{"compound": "Fe₂AlGa₃O₈", "space_group": "#166", "method": "PBEsol", "remark": "not the ground state", "bulk modulus [GPa]": 189}
{"compound": "Sr₂HgGe", "space_group": "#225", "method": "PET-OMAD-S (machine-learned potential)", "bulk modulus [GPa]": 36}
{"compound": "Nb2AsP", "space_group": "Pmc21", "method": "PET-OMAD-S (machine-learned potential)", "bulk modulus [GPa]": 144}
{"compound": "La₂RhPtGa₆", "space_group": "#38", "method": "PET-OMAD-S (machine-learned potential)", "bulk modulus [GPa]": 89}
{"compound": "Ti₂LiSb₃", "space_group": "#115", "method": "PET-OMAD-S (machine-learned potential)", "bulk modulus [GPa]": 83}
{"compound": "ScNiSn", "space_group": "#216", "method": "MACE-MPA-0 (machine-learned potential)", "bulk modulus [GPa]": 83}
{"compound": "Ti₂SO₂", "space_group": "#5", "method": "PBEsol", "bulk modulus [GPa]": 128}
{"compound": "Fe₂Pd₃Zn", "space_group": "#123", "method": "PBEsol", "bulk modulus [GPa]": 184}
{"compound": "CdSnSb₂", "space_group": "#122", "method": "r2SCAN", "bulk modulus [GPa]": 43}
{"compound": "Fr₂KInH₂F₄", "space_group": "#139", "method": "PBEsol", "bulk modulus [GPa]": 30}
{"compound": "Ta2FeMo2Ni", "space_group": "C2/m", "method": "PET-OMat-S (machine-learned potential)", "bulk modulus [GPa]": 213}
{"compound": "Mg3Y6Al2In", "space_group": "Immm", "method": "PET-OMat-S (machine-learned potential)", "bulk modulus [GPa]": 52}
{"compound": "PdAl2", "space_group": "P-62m", "method": "r2SCAN", "bulk modulus [GPa]": 136}
{"compound": "TaAgAl", "space_group": "#74", "method": "EAM (force field)", "bulk modulus [GPa]": 132}
{"compound": "Zr₃Mg", "space_group": "#47", "method": "PBEsol", "bulk modulus [GPa]": 77}
{"compound": "ordered Cs₀.₂₅Rb₀.₇₅Te", "space_group": "#6", "method": "PBEsol", "bulk modulus [GPa]": 15}